{"compound": "ScMgRu4Ga2", "space_group": "P4/mmm", "system": "99Ru Mössbauer spectrum", "method": "DFT (r2SCAN)", "isomer shift against Ru metal (Ru) [mm/s]": -0.49, "quadrupole coupling (Ru) [mm/s]": -0.16, "field gradient Vzz (Ru) [×10²¹ V/m²]": -2.05, "field gradient's asymmetry (Ru)": 0.58}
{"compound": "hexagonal Pt1 Si1 Ti1", "space_group": "P-62m, #189", "method": "DFT (r2SCAN)", "volume [Å³ per atom]": 14.8}
{"compound": "NaCu3F7", "space_group": "C2/c", "method": "hybrid DFT (HSE06)", "calculated least direct gap [eV]": 4.87}
{"compound": "tetragonal In1 Mn1 O6 W1", "space_group": "P4_2nm, #102", "method": "r²SCAN+U", "electron mass (in the ab plane) [m_e]": 4.2, "electron mass (along c) [m_e]": 5.0}